{"formula": "Al4FeLa", "sg": "P21/m", "xc": "r²SCAN", "E_f [eV per atom]": -0.3}
{"formula": "Nb2BC", "sg": "Cmcm", "xc": "r²SCAN", "nearest-neighbour spacing d(B–B) [angstrom]": 1.83, "shortest Nb–C bond length [angstrom]": 2.14}